First-principles data

With PBEsol+DMFT, we obtain for tetragonal TiNiPt5 (P4/mmm) a maximum long-time d-shell magnetic moment in the paramagnetic phase of 0.424 μB, a largest instantaneous d-shell magnetic moment of 1.549 μB and a m*/m_band of 1.287.

Calculations on cubic VMn2Al (Fm-3m) with PBEsol+DMFT yield a maximum long-time d-shell magnetic moment in the paramagnetic phase of 1.503 μB, a largest instantaneous d-shell magnetic moment of 2.498 μB and a m*/m_band of 2.925.

Calculations on β-MoSi2 ((10-10) in-plane biaxial strain of -2.4%) with PBEsol+DMFT yield a maximum long-time d-shell magnetic moment in the paramagnetic phase of 0.068 μB and a largest instantaneous d-shell magnetic moment of 1.666 μB.

With PBEsol+DMFT, we obtain for L10 MnPd (+1% biaxial strain parallel to (001), zero out-of-plane strain) a maximum long-time d-shell magnetic moment in the paramagnetic phase of 3.995 μB and a largest instantaneous d-shell magnetic moment of 4.074 μB.

With PBEsol+DMFT, we obtain for CrMn2Ga (Fm-3m) (-1.2% biaxial strain in the (001) plane) a maximum long-time d-shell magnetic moment in the paramagnetic phase of 4.114 μB and a largest instantaneous d-shell magnetic moment of 4.247 μB.

Calculations on rhombohedral La2Ru3Fe (R-3m) with PBEsol+DMFT yield a maximum long-time d-shell magnetic moment in the paramagnetic phase of 2.206 μB and a largest instantaneous d-shell magnetic moment of 2.578 μB.

Calculations on tetragonal Fe5Al4Si (P4/mmm) with PBEsol+DMFT yield a maximum long-time d-shell magnetic moment in the paramagnetic phase of 0.576 μB, a largest instantaneous d-shell magnetic moment of 1.716 μB and a m*/m_band of 1.612.

With PBEsol+DMFT, we obtain for hexagonal Ti3IrGa5 (P-62m) (lattice fixed to that of Zr3IrGa5) a maximum long-time d-shell magnetic moment in the paramagnetic phase of 0.226 μB, a largest instantaneous d-shell magnetic moment of 1.636 μB and a m*/m_band of 1.233.

Calculations on monoclinic Pd3Ag2AuO6 (P2/m) with PBEsol+DMFT yield a maximum long-time d-shell magnetic moment in the paramagnetic phase of 0.020 μB, a largest instantaneous d-shell magnetic moment of 0.856 μB and a m*/m_band of 1.015.

With PBEsol+DMFT, we obtain for hexagonal Mo2BSi (P6_3/mmc) a maximum long-time d-shell magnetic moment in the paramagnetic phase of 0.072 μB, a largest instantaneous d-shell magnetic moment of 1.698 μB and a m*/m_band of 1.083.

Calculations on cubic Ti6Al2O (Fm-3m) with PBEsol+DMFT yield a maximum long-time d-shell magnetic moment in the paramagnetic phase of 0.124 μB, a largest instantaneous d-shell magnetic moment of 1.646 μB and a m*/m_band of 1.276.

With PBEsol+DMFT, we obtain for AgIn2NiBiSb (C2) a maximum long-time d-shell magnetic moment in the paramagnetic phase of 0.062 μB, a largest instantaneous d-shell magnetic moment of 0.966 μB and a m*/m_band of 1.143.